Calculated properties

Calculations on Ca3AuZn3 (C2/m) with r2SCAN yield a N(EF) with SOC of 0.63 per eV per atom.

With r2SCAN, we obtain for Pd15GaBi4 (P4/mmm, #123) a N(EF) with SOC of 0.59 per eV per atom.

Calculations on Ni2Au2In (P4/mbm, #127) with r2SCAN yield a N(EF) with SOC of 0.46 per eV per atom.

With r2SCAN, we obtain for Cs2Pt3O8 (C2/m) a N(EF) with SOC of 0.09 per eV per atom.